DFT results

Task: estimate the HSE06 result for the F-N pair (F_O–N_O) in α-Al2O3 (space group R-3c) (charge -1, spin 1/2, about C1 symmetry, nucleus: F with 3 Al at 1.75 to 2.10 Å, part of the defect, 2.41 Å from the atom with the most spin) (remark: this charge is never the stable one; in a test radical the isotropic part was over 25% off the all-electron value).
Answer: Fermi contact hyperfine constant for ¹⁹F 1853 MHz and ¹⁹F dipolar hyperfine coupling T (A∥ = A_iso + 2T) 95.3 MHz

Q: What does r2SCAN on HSE06 geometries give for F on O's site next to Si on La's site in hexagonal La2O3 (space group P-3m1) (charge +1, spin 1/2, on the O site with 6 La at a mean 2.73 Å, about C1 symmetry, nucleus: F with 5 La at 2.55 to 2.89 Å, part of the defect, 2.73 Å from the atom with the most spin) (remark: this charge is never the stable one; the cell is far too small for this state; in a test radical the isotropic part was over 25% off the all-electron value)?
A: The Fermi contact hyperfine constant for ¹⁹F is 3.35 MHz and the ¹⁹F dipolar hyperfine coupling T (A∥ = A_iso + 2T) is -0.47 MHz.

Task: estimate the r2SCAN on HSE06 geometries result for the F-Zn pair (F_O–Zn_In) in bixbyite In2O3 (charge +1, spin 1/2, on the In site with 6 O at a mean 2.19 Å, about C1 symmetry, nucleus: F with 3 In at 2.18 to 2.35 Å, part of the defect, 3.65 Å from the atom with the most spin) (remark: in a test radical the isotropic part was over 25% off the all-electron value).
Answer: Fermi contact hyperfine constant for ¹⁹F -8.31 MHz and ¹⁹F dipolar hyperfine coupling T (A∥ = A_iso + 2T) -0.22 MHz

Task: estimate the HSE06 result for the Al-F pair (Al_Zr–F_i) in monoclinic ZrO2 (charge -1, spin 1/2, about C1 symmetry, nucleus: F with 3 Zr at 2.15 to 2.64 Å and 3 O at 2.40 to 2.44 Å, part of the defect, 2.4 Å from the atom with the most spin) (remark: this charge is never the stable one; in a test radical the isotropic part was over 25% off the all-electron value).
Answer: Fermi contact hyperfine constant for ¹⁹F -6.57 MHz and ¹⁹F dipolar hyperfine coupling T (A∥ = A_iso + 2T) -2.78 MHz